| Crystal | Case | Functional | ⟨d(P–Cd)⟩ (defect P, 4 neighbors, 64-site cell, 1 k-point) [angstrom] | Total magnetic moment (spin contribution) [μ_B] |
|---|---|---|---|---|
| cubic cadmium telluride | phosphorus-for-tellurium substitution, tetrahedral T$_{d}$ center with net charge -1 | r²SCAN | 2.512 | 0 |